First-principles data

According to DFT (LDA), D019 V₃Sn (-1.5% (0001) biaxial strain) has a near-Fermi-level density of states (DOS, window half-width ≈ 0.2 eV) of 1.445 states/eV per atom, an E_strain of 6.559 meV atom⁻¹ and an average in-plane stress (tensile positive) of -4.804 GPa. According to SCAN, wolframite-type ScTaO4 (P2/c) (-1.2% uniaxial strain along [010]) (remark: doubtful) has an average electron effective mass of 2.14 m₀. According to vdW-DF2, ZnSeO4 (I41/a) (on the lattice of ZnMoO4) has a computed E_g^dir of 1.520 eV. According to vdW-DF2, BeZnSnGeP₄ (Aem2) (remark: doubtful: it includes the strain energy of another functional's geometry) has a heat of formation of -0.17 eV per atom. According to optPBE-vdW, Hf₂Fe₃Ni₄ (C2/m) has a near-Fermi-level density of states (DOS, window half-width ≈ 0.2 eV) of 1.026 states/eV per atom, a spin polarization near E_F of -12.64 % and a highest spin magnetic moment among all atomic sites of 1.430 μB. At the hybrid DFT (HSE06) level, CaPbC₂O₆ (R3̄) shows a threshold energy for strong absorption (10 per micrometer) of 5.817 eV, an optical reflectivity at a wavelength of 589 nm of 7.913 %, a 589 nm refractive index of 1.783, an optical extinction coefficient at a wavelength of 589 nm of 0.000, a 193 nm refractive index of 2.302 and an optical extinction coefficient at a wavelength of 193 nm of 0.463. At the DFT (LDA) level, ZrNiPdSi₂ (I4̄m2) shows a heat of formation of -0.86 eV per atom. At the rVV10 level, C10H8BrSb3O2 (P21/m) shows a volume of 14.1 Å³/atom. At the r²SCAN+SOC level, NbMoWPt₂Si₆ (P1) (P1-ordered, unlike-pair fraction 100%) (remark: doubtful: it includes the strain energy of another functional's geometry) shows a heat of formation of -0.27 eV per atom. At the DFT (PBEsol) level, MgZnSSe (R3m) shows a hole effective mass m_h* harmonically averaged over directions of 0.415 m₀. According to rev-vdW-DF2, SnGeSe₄ (C2/m) (remark: doubtful: two programs disagree under rev-vdW-DF2) has a volume of 24.9 Å³/atom. According to hybrid DFT (HSE06), Cr₄InTe₈ (F4̄3m) (spin arrangement: tetrahedral) has a computed electronic band gap of 0.00 eV. According to GLLB-SC, Na2SeS (P63mc) (-0.8% biaxial strain in the (10-10) plane) (remark: doubtful) has a hole effective mass m_h* harmonically averaged over directions of 1.046 m₀. According to MACE-MPA-0 (machine-learned potential), CrPt₄ (I4/m) (remark: not the ground state) has a C44 of 108.5 GPa, an isotropic Poisson ratio (VRH) of 0.336, a longitudinal acoustic velocity (polycrystalline average) of 4.315 km s⁻¹, a speed of sound (shear waves, polycrystal) of 2.145 km s⁻¹ and a Debye temperature derived from elastic moduli of 289.6 K. At the SevenNet-0+D3(BJ) (machine-learned potential) level, Rb₂SnSb₂ (Ibam) shows a lowest q = 0 optical phonon frequency ν_opt (minus sign if imaginary) of 36.17 cm^-1. At the HSE12 level, BaHgSi (P63/mmc) shows a computed electronic band gap of 0.00 eV.